1. LiGaSe2 (Pna21): r2SCAN nearest-neighbour Ga–Se distance 2.40 Å, nearest-neighbour Li–Se distance 2.53 Å
2. NdNiGe3 (Cmmm): r2SCAN imaginary part of the dielectric constant due to interband transitions at 3 eV 15, imaginary part of the dielectric constant due to interband transitions at 5 eV 11
3. TiNb3C4 (Cmmm): r2SCAN imaginary part of the dielectric constant due to interband transitions at 0.5 eV 25, imaginary part of the dielectric constant due to interband transitions at 0.75 eV 15, imaginary part of the dielectric constant due to interband transitions at 1 eV 8.4, imaginary part of the dielectric constant due to interband transitions at 1.25 eV 7.4, imaginary part of the dielectric constant due to interband transitions at 1.5 eV 8.1, imaginary part of the dielectric constant due to interband transitions at 2 eV 9.7
4. CaSn(PO4)2 (C2/m): r2SCAN+SOC spin splitting of the valence band 0.00 meV, valence-band spin-splitting constant 0.00 eV Å, spin splitting Δ_CB 0.00 meV, k-linear conduction-band spin-splitting coefficient 0.00 eV Å
5. PbInIO6 (P312): r2SCAN in-plane (ab) hole effective mass 0.84 m_0, m_h* along c 0.62 m_0
6. Cu3TaTe3Se (R3m): r2SCAN+rVV10 G-modulus 25.4 GPa, Young's modulus E 62.5 GPa, transverse contraction ratio 0.23, theoretical density 6.96 g cm⁻³, bulk modulus (K) 38.8 GPa, A_U 0.04
7. Rb3KF6 (C2/m): r2SCAN m_h* (⊥ ab plane) 1.3 m_0
8. YFeSbO6 (P312): r2SCAN+U shifted to the HSE06 gap n(0) 2.23, optical dielectric constant 4.97, real refractive index (589 nm) 2.78, optical anisotropy Δn in the long-wavelength limit 0.379, Δn at 589 nm 1.106, photon energy at which the direct absorption coefficient reaches 1 μm⁻¹ 1.88 eV
9. Cr2N (I41/amd): r2SCAN 450 nm reflectance 42 %, 550 nm reflectance 45 %, 633 nm reflectance 44 %, 650 nm reflectance 45 %
10. Y3MgRh4 (R-3m): r2SCAN avg. Bader charge (Y) 1.61 e, avg. Bader charge (Mg) 1.55 e, avg. Bader charge (Rh) -1.59 e
11. BaCa4 (Immm): r2SCAN Drude plasma energy ħΩ_p 1.78 eV, rms Fermi velocity ⟨v_F²⟩^(1/2) 2.86 ×10⁵ m/s, product of electrical resistivity ρ and carrier mean free path λ 49.7 ×10⁻¹⁶ Ω m², lowest Drude plasma frequency 1.53 eV, maximum plasma frequency 1.98 eV, resistivity × MFP along the best axis 40.4 ×10⁻¹⁶ Ω m²
12. Ti2FePd (P4/mmm): r2SCAN nearest-neighbour Ti–Fe distance 2.59 Å, nearest-neighbour Ti–Pd distance 2.75 Å
13. CaAgZnCl5 (C2/c): r2SCAN+rVV10 shifted to the HSE06 gap n(589 nm) at 4° from c 1.74, n (λ = 589 nm, E nearly ⊥ bc) 1.77, refractive index for 589 nm light polarised parallel to the b-axis 1.79
14. Ba2SrWO6 (Fm-3m): r2SCAN shifted to the HSE06 gap n(0) 2.02, optical dielectric constant 4.09, real refractive index (589 nm) 2.07, Abbe no. 28, photon energy at which the direct absorption coefficient reaches 1 μm⁻¹ 4.65 eV, calculated offset of the absorption onset above the band gap 0.41 eV
15. Ag3MnF8 (C222): r2SCAN+U net magnetic moment μ 0.17 Bohr magnetons per atom
16. SrPd5Ge3 (Cmcm): r2SCAN average volume per atom 18.4 Å³ per atom